{"compound": "CH2C(C)CH adsorbed on the Ru(10-15) surface", "method": "optB88-vdW//rev-vdW-DF2", "remark": "the same calculation in rev-vdW-DF2 missed its lab check", "formation energy (against CH4(g) and H2(g)) [eV]": 3.45}
{"compound": "Al(acac) adsorbed on Mo(111)", "system": "acac: acetylacetonate", "method": "rev-vdW-DF2", "remark": "this method missed its lab check", "formation energy (against Al(s), CH4(g), H2O(g) and H2(g)) [eV]": 0.99}